Simulation summary

Crystal; Symmetry; Case; measured; Functional; Remark; Result
monoclinic SbAsP6; Pm, monoclinic; -; -; HSE06+D3(BJ); doubtful: it includes the strain energy of another functional's geometry; alloy formation enthalpy from the R3m parent compounds AsP3 and SbP3 6.539 meV/atom
Ga2Co4Mn2C; -; (101)-oriented slab, about 8 Å thick (on the ordered crystal's own axes), with Rh for the outermost Co; -; HSE; -; net magnetic moment μ 1.10 μB/atom
ZrVSe4; P21; (001) surface, 13.1 Å film; -; optB88-vdW; -; net magnetic moment μ 0.17 μB/atom
IrGaS; Pmn21; Br substituting for S, 1 in 8; -; HSE; -; "calculated widest band gap in the vicinity of the Fermi level 0.440 eV; calculated ε(lowest unoccupied) − ε(highest occupied) 0.000 eV"
monoclinic Sn6Ge7Si3; Pm, monoclinic; neutral Si self-interstitial (Si_i), 32-atom cell, from the pure elements; -; SCAN; doubtful: it includes the strain energy of another functional's geometry; defect formation energy 2.16 eV
rhombohedral Cd2BaLi2Ge2(10-11) slab; R-3m, rhombohedral; 11.7 Å film; -; LDA; -; WF 3.75 eV
rhombohedral cadmium(II) sulfide; R3m, rhombohedral; -; CdS (wurtzite, zincblende): density 4.82 g/cm³ (300 K); HSE; -; "a-axis length 4.168 Å; lattice parameter c 50.84 Å; density ρ 4.704 g cm⁻³; mean NN distance 2.548 Å; minimum nearest-neighbour distance 2.547 Å"
tetragonal SnPtRhSc(100) slab; I-4m2, tetragonal; 6.3 Å film; -; mBEEF; doubtful: it includes the strain energy of another functional's geometry; surface energy γ 1.47 J m-2